a single Cu adatom on two layers of pseudomorphic Ni on Cu(100)
functional: transition-state theory on r2SCAN+rVV10 with PBEsol's prefactor
remark: not checked against measurements; the added element's arrangement is assumed
rate constant k_hop(25 °C) per path, easiest direction: 100 s⁻¹
rate constant k_hop(100 °C) per path, easiest direction: 13000 s⁻¹
rate constant k_hop(250 °C) per path, easiest direction: 3.5e+06 s⁻¹
rate constant k_hop(400 °C) per path, easiest direction: 7.6e+07 s⁻¹